Formula, Space group, System, Method, Remark, Surface energy γ [J m⁻²]
(101)-oriented Ir₅Sc₄Ti surface, P4/mmm, 12.2 Å thick film, HSE06, doubtful: it includes the strain energy of another functional's geometry, 2.5
(001)-oriented rock salt NZr surface, Fm3̄m, 20.5 Å thick film, r²SCAN, -, 1.6
(101)-oriented As₂EuRu₂ surface, I4/mmm, 3.9 Å thick film, PET-OMat-S (machine-learned potential), -, 1.3
(110)-oriented CuHfPd surface, I4mm, 11.9 Å thick film, HSE06, doubtful: it includes the strain energy of another functional's geometry, 1.7
(110)-oriented Al₃Rh₂Ti surface, P4/mmm, 4.2 Å thick film, PET-OMAD-S (machine-learned potential), -, 1.9
YGaF6, Fm-3m, "(001) surface, 8.1 Å film", r²SCAN, -, 0.7
(101)-oriented GeMo₄Si₂V surface, I4/mcm, 8.6 Å thick film, r²SCAN, -, 2.2
(100)-oriented NSnZr₃ surface, Cmcm, 5.1 Å thick film, r2SCAN+rVV10, -, 2.2
(010)-oriented MoO₈VW₂ surface, Cmmm, 3.4 Å thick film, r²SCAN, -, 1.1
(110)-oriented ordered SrMg₀.₅Zn₀.₅ surface, P4/mmm, 8.2 Å thick film, r²SCAN, -, 0.6
(112̄0)-oriented CGe₃Si₂ surface, P3m1, 5.5 Å thick film, GAM, doubtful: it includes the strain energy of another functional's geometry, 0.1
(100)-oriented CoGeNi surface, Pmc2₁, 9.4 Å thick film, r2SCAN+rVV10, doubtful: it includes the strain energy of another functional's geometry, 1.8
(110)-oriented BaZn surface, Pm3̄m, 22.6 Å thick film, r²SCAN, -, 0.5
(112̄0)-oriented AsO₆SbSr surface, P312, 10.2 Å thick film, SCAN+rVV10, doubtful: it includes the strain energy of another functional's geometry, 1.3
(110)-oriented In₂SeSn surface, I4̄2d, 4.5 Å thick film, LDA, doubtful: it includes the strain energy of another functional's geometry, 0.4
(112̄0)-oriented AuSnU surface, P6₃/mmc, 7.5 Å thick film, PBEsol, -, 1.1
(101̄0)-oriented Co₂Mo surface, P6₃/mmc, 4.0 Å thick film, r²SCAN, doubtful, 2.5
(100)-oriented B₂C₂Sr surface, P4/mbm, 5.4 Å thick film, PET-OMat-S (machine-learned potential), -, 2.0
(100)-oriented As₂GaIn₂Sb surface, I4̄m2, 10.7 Å thick film, HSE06, doubtful: it includes the strain energy of another functional's geometry, 0.5
(001)-oriented La₃PSe₂ surface, Immm, 12.8 Å thick film, PBEsol, -, 0.8
(112̄0)-oriented BGa₃N₂P₂ surface, P3m1, 8.3 Å thick film, WC, doubtful: it includes the strain energy of another functional's geometry, 0.6
(110)-oriented CoNi₃ surface, P4/mmm, 3.5 Å thick film, r²SCAN, doubtful: it includes the strain energy of another functional's geometry, 2.5
(110)-oriented AlCu₂Pd surface, F4̄3m, 4.2 Å thick film, PET-MAD-S 1.6 (machine-learned potential), -, 1.6
(101)-oriented AlAu₂La₂ surface, P4/mbm, 10.8 Å thick film, vdW-DF3-opt1, doubtful: it includes the strain energy of another functional's geometry, 1.1
SrTe2, I4/mcm, "(100) surface, 3.5 Å film", WC, doubtful: it includes the strain energy of another functional's geometry, 0.5
(100)-oriented Ga₃RhSr surface, I4mm, 8.7 Å thick film, HSE06, doubtful: it includes the strain energy of another functional's geometry, 0.9
TiTa8, I4/mmm, "(100) surface, 14.7 Å film", EAM (force field), -, 2.5
(110)-oriented AgY₃Zn₂ surface, P4/mmm, 5.0 Å thick film, PBEsol, -, 1.2
(100)-oriented GdMn₂Si₂ surface, I4/mmm, 5.8 Å thick film, r²SCAN, doubtful, 1.8
(101̄0)-oriented Al₃Cu₂NiY₃ surface, P6̄2m, 18.0 Å thick film, r²SCAN, -, 1.5
(010)-oriented CaLa₂PdPt₂Sn₃ surface, Amm2, 13.1 Å thick film, vdW-DF2, doubtful: it includes the strain energy of another functional's geometry, 0.8
Pt2NiSi4, R-3m, "(11-20) surface, 7.5 Å film", HISS, doubtful: it includes the strain energy of another functional's geometry, 1.4